MgSn2GeO4 (space group Cm), at 0.5 GPa
functional: rev-vdW-DF2
lattice parameter a: 4.791 angstrom
length of lattice vector b: 4.488 angstrom
c-axis lattice parameter: 11.39 angstrom
density ρ: 5.489 g/cm^3
average distance from each atom to its closest neighbor: 2.027 angstrom
distance from tin to the closest atom in its first coordination shell: 2.112 angstrom

HfW3C2 (space group P63/mmc)
functional: PBEsol
lattice parameter a: 3.038 angstrom
c-axis lattice parameter: 19.77 angstrom
density ρ: 15.84 g/cm^3
average distance from each atom to its closest neighbor: 2.274 angstrom
distance from hafnium to the closest atom in its first coordination shell: 3.037 angstrom
maximum distance from Hf to its first-shell neighbors: 3.038 angstrom

LaLuAl2O6 (space group No. 44)
functional: PBE
lattice parameter a: 5.332 angstrom
length of lattice vector b: 7.512 angstrom
c-axis lattice parameter: 5.309 angstrom
density ρ: 7.244 g/cm^3
average distance from each atom to its closest neighbor: 1.986 angstrom

Tm6RhCo (space group Pmc21)
functional: PBE
lattice parameter a: 9.216 angstrom
length of lattice vector b: 6.207 angstrom
c-axis lattice parameter: 6.990 angstrom

CdZn7S6Te2 (space group No. 156)
functional: PBEsol
lattice parameter a: 3.951 angstrom
c-axis lattice parameter: 25.96 angstrom
density ρ: 4.816 g/cm^3
average distance from each atom to its closest neighbor: 2.365 angstrom

LaTaN2O (space group No. 69), uniaxially strained by -1% along [010]
functional: r2SCAN
lattice parameter a: 7.932 angstrom
length of lattice vector b: 7.952 angstrom
c-axis lattice parameter: 8.295 angstrom
density ρ: 9.239 g/cm^3
average distance from each atom to its closest neighbor: 2.147 angstrom
distance from tantalum to the closest atom in its first coordination shell: 2.044 angstrom

Ti2NbN3 (space group No. 71), uniaxially strained by +1.5% along [100]
functional: PBE
lattice parameter a: 3.086 angstrom
length of lattice vector b: 4.304 angstrom
c-axis lattice parameter: 9.101 angstrom
density ρ: 6.337 g/cm^3
average distance from each atom to its closest neighbor: 2.136 angstrom
distance from titanium to the closest atom in its first coordination shell: 2.127 angstrom

KH2PO3Te (space group No. 8), uniaxially strained by -1.2% along [010]
functional: r2SCAN
lattice parameter a: 6.741 angstrom
length of lattice vector b: 6.369 angstrom
c-axis lattice parameter: 6.458 angstrom
density ρ: 3.127 g/cm^3
average distance from each atom to its closest neighbor: 1.556 angstrom
distance from hydrogen to the closest atom in its first coordination shell: 1.022 angstrom